Computed values

PdSb3Se6 (space group P2_1/m, #11)
functional: r²SCAN+rVV10
density of states at the Fermi level: 0.23 per eV per atom

C18H12CrF6 (space group P-1, #2)
functional: r²SCAN+rVV10
Pugh's ductility index (B/G): 2.13
speed of sound (longitudinal): 3.32 km/s
sound velocity vT (shear mode): 1.79 km/s
Debye-averaged speed of sound: 1.99 km/s
θD: 278 K
theoretical minimum κL: 0.84 W m-1 K-1